Computed values

Q: What does r2SCAN give for Rh self-diffusion along the coincidence interface of Rh(111) with bcc Ta(110) (heterointerface cell of 6:5 surface cells at 19.5°, Ta lattice strained to fit by -0.4% and -2.4%) (remark: this method missed its lab check; an idealized interface; metastable, as the host can rebuild around the defect; the defect probably lies lower away from the interface)?
A: The migration barrier of the Rh self-interstitial (along [-101]) is 0.71 eV and the migration barrier of the Rh self-interstitial (along [1-21]) is 0.71 eV.

Q: What does r2SCAN give for Rh self-diffusion along the coincidence interface of Rh(111) with O-terminated α-quartz SiO2(0001) (domain-matched at 13:4 surface unit cells, 13.9° twist, SiO2 carrying strains of -1.5% and -1.5%) (remark: this method missed its lab check; an idealized interface; metastable, as the host can rebuild around the defect)?
A: The migration barrier of the Rh self-interstitial (along [-101]) is 2.04 eV and the migration barrier of the Rh self-interstitial (along [1-21]) is 2.04 eV.